Computed values

Within r2SCAN meta-GGA, BaGeF6 (R-3m) is found to have a number of electrons in occupied 5p states per Ba atom of 6.0, an occupied Ba 5p band center relative to the valence band maximum of -8.95 eV, a number of electrons in occupied 4s states per Ge atom of 0.5, an occupied Ge 4s band center relative to the valence band maximum of -6.32 eV, a number of electrons in occupied 4p states per Ge atom of 0.7 and an occupied Ge 4p band center relative to the valence band maximum of -3.64 eV. Ta5VMn4 (P4/mmm) was studied in r2SCAN meta-GGA, where its number of electrons in occupied 5d states per Ta atom equals 4.0, its occupied Ta 5d band center relative to the Fermi level equals -2.62 eV, its number of electrons in occupied 3d states per V atom equals 3.9, its occupied V 3d band center relative to the Fermi level equals -1.50 eV, its number of electrons in occupied 3d states per Mn atom equals 6.0 and its occupied Mn 3d band center relative to the Fermi level equals -1.87 eV.